Computed values

PBEsol gives the (110) surface of ZrPtSi in F-43m (4.3 Å film) an average distance from each atom to its closest neighbor of 2.477 angstrom, a geometric slab thickness excluding atomic radii of 2.292 angstrom and a shortest interatomic contact of 2.452 angstrom.

PBE gives a (10-10)-oriented hexagonal intermetallic InSn surface in P63/mmc (t_film = 4.0 Å) an average distance from each atom to its closest neighbor of 3.026 angstrom, a geometric slab thickness excluding atomic radii of 2.162 angstrom and a shortest interatomic contact of 3.026 angstrom.